Task: estimate the mBJ result for indium gallium yttrium nitride (In2GaYN4) (#82).
Answer: mean electron effective mass 0.30 m_e